Simulation summary

[DFT (LDA)] tetragonal Cu2AgPSe4 (space group I-42m, tetragonal), (1 0 0) face, 5.7 Å film: electron affinity (EA) = 3.90 eV
[hybrid DFT (HSE06)] trigonal Co2RaF6 (space group P-31m, trigonal): computed HOMO-LUMO energy gap ΔE_HL = 5.044 eV, largest on-site spin moment = 2.778 μ_B
[hybrid DFT (HSE06)] YZr2Ga9 (space group P4/mmm) (remark: doubtful): density of states within about 0.4 eV of the Fermi energy = 0.326 states/eV per atom
[DFT (PBEsol)] Ca4FeNi2C5 (space group C2/m) (remark: not the ground state): volume = 15.3 A^3/atom
[HISS] rhombohedral Zn2HgS2Se (space group R3m, rhombohedral), (11-20) face, 5.9 Å film: computed band gap = 3.03 eV
[hybrid DFT (HSE06)] YCu3Se3 (space group R-3), Mg substituting for Cu, 1 in 12 (remark: doubtful: it includes the strain energy of another functional's geometry): substitution energy E_sub = 0.18 eV
[DFT (PBEsol)] tetragonal Sn3PdBa (space group I4mm, tetragonal), neutral point defect Vac_Sn (8-fold site), 25-atom cell: density of states within about 0.4 eV of the Fermi energy = 0.408 states/eV per atom
[DFT (PBEsol)] tetragonal lithia (space group P4_2/mnm, tetragonal), (0 0 1) face, 4.6 Å film: IP = 4.68 eV
[r2SCAN+rVV10] SrCo2N2 (space group I4/mcm): ΔH_f = -0.38 eV per atom
[DFT (PBEsol)] Ti2Al (space group P-62m), (10-10) surface, 4.3 Å film: density of states within about 0.2 eV of the Fermi energy = 1.012 states/eV per atom
[DFT (PBEsol)] tetragonal Ga2ZrSc2 (space group P4/mbm, tetragonal), point defect Sn_Ga, 1 in 12: substitution energy E_sub = -0.09 eV
[DFT (PBEsol)] monoclinic Cu11Sb3 (space group Pm, monoclinic), neutral point defect Vac_Sb (site 2 of 3), 28-atom cell, Cu-rich: E_f = 1.87 eV
[MACE-MPA-0 (machine-learned potential)] tetragonal Ga3Ti5 (space group I4/mcm, tetragonal), (1 0 1) face, 4.4 Å film: E_surf = 1.66 J/m²
[hybrid DFT (HSE06)] Hf5Fe4Zn (space group P4/mmm), (110) surface, 6.6 Å film: computed band gap = 0.00 eV
[MACE-MPA-0 (machine-learned potential)] trigonal Cu3Ag2Co3 (space group P3m1, trigonal): elastic stiffness constant C44 = 30.80 GPa, Poisson's ratio (Hill) = 0.343
[HLE16] chalcopyrite zinc silicon arsenide, point defect Ni_Zn, 1 in 8: total magnetic moment per cell = 1.924 μ_B, largest on-site spin moment = 0.856 μ_B
[DFT (r2SCAN)] orthorhombic RhYGe (space group Pnma, orthorhombic), (1 1 0) face, 9.1 Å film (remark: doubtful: the cells may differ in a second way, such as a distortion that only some of them made, so their differences needn't come from the stated change): density of states within about 0.2 eV of the Fermi energy = 0.676 states/eV per atom
[hybrid DFT (HSE06)] triclinic Au3ScO6 (space group P-1, triclinic), point defect Pt_Au (site 1 of 3), 1 in 9: computed HOMO-LUMO energy gap ΔE_HL = 1.501 eV, total magnetic moment per cell = 1 μ_B, largest on-site spin moment = 0.540 μ_B
[DFT (PBEsol)] orthorhombic IrV2WO8 (space group Imm2, orthorhombic), (1 0 0) face, 9.8 Å film: work function Φ = 5.18 eV
[DFT (r2SCAN)] orthorhombic AgLi3O4 (space group Pmmm, orthorhombic): ΔH_f = -0.98 eV per atom
[r2SCAN+D3(BJ)-ATM] A15 AuV3 (space group Pm-3n, cubic), point defect In_Au, 1 in 8: density of states within about 0.4 eV of the Fermi energy = 1.278 states/eV per atom
[DFT (PBEsol)] tetragonal Pd14FeNb (space group P4/mmm, tetragonal), neutral point defect Fe_Pd (site 4 of 5), 32-atom cell, from the pure elements: E_f = 0.17 eV
[HISS] monoclinic silicon (space group P2_1/m, monoclinic), (1 1 0) face, 9.7 Å film, hydrogen-capped: computed smallest direct gap = 2.381 eV [observed: bulk Si (phase not stated): smallest direct gap 3.4 eV (4.2 K, at the Γ point)]
[HSE06+D3] monoclinic SnTiS3Se (space group Pm, monoclinic): computed band gap = 1.03 eV
[DFT (r2SCAN)] hexagonal Bi2GaZr6 (space group P-62m, hexagonal), neutral point defect Vac_Bi, 27-atom cell: density of states within about 0.4 eV of the Fermi energy = 0.625 states/eV per atom
[HSE06+D3] rhombohedral hafnium disulphide (space group R-3m, rhombohedral), isolated sheet, 3 layers: computed smallest direct gap = 2.886 eV
[DFT (PBEsol)] Zr2Sc2N3, thin (001)-oriented layer, about 11 Å thick (on the ordered crystal's own axes), with Ti for the outermost Zr: magnetic moment per atom = 0.18 μB per atom
[DFT (r2SCAN)] trigonal Zn6Au3La2 (space group P31m, trigonal), neutral point defect Vac_La, 33-atom cell: mean radial displacement of the defect's first coordination shell (positive outward) = -0.046 Å, largest host-atom relaxation distance = 0.216 Å
[hybrid DFT (HSE06)] tetragonal ordered Cd0.25Hg0.25Zn0.5Se (space group P-42m, tetragonal): computed max. energy gap near E_F = 1.382 eV, computed HOMO-LUMO energy gap ΔE_HL = 1.382 eV
[DFT (r2SCAN)] tetragonal copper zinc tin sulfide (space group I-4, tetragonal), point defect Fe_Zn, 1 in 4: lattice parameter a = 5.406 Å, lattice parameter c = 10.84 Å, average distance from the dopant site to its 4 nearest neighbors = 2.319 Å, atomic volume change ΔΩ/Ω_0 = -0.113 %
[HSE06+D3] triclinic NbSeSI2 (space group P-1, triclinic): computed smallest direct gap = 2.264 eV
[MS1] antifluorite Mg2Ge (space group Fm-3m), Li substituting for Mg, 1 in 32 (remark: doubtful: it includes the strain energy of another functional's geometry): substitution energy E_sub = -0.07 eV